LAK with a full core hole on r2SCAN geometries predicts that an O atom (neighbours Ga at 1.85 Å (which has 4 O), Ga at 1.86 Å (4 O), In at 2.14 Å (5 O)) in amorphous InGaZnO4 of low density (5.24 g/cm³) (defect-free, quenched sample 7, 1 eV broadening, energy scale calibrated to ZnO's measured peak) (remark: such values missed their lab check; a learned potential made the glass) has an O K-edge absorption onset at a cross section of 0.25 Mb of 532.21 eV, a normalized first moment of the O K-edge XAS spectrum over 528–548 eV of 538.60 eV, an energy of the 1st of 3 peaks in the oxygen K-edge X-ray absorption spectrum of 536.1 eV, an O K-edge absorption peak energy (2nd of 3 peaks) of 538.8 eV and an energy of the 3rd of 3 peaks in the O K-edge XAS spectrum of 541.0 eV.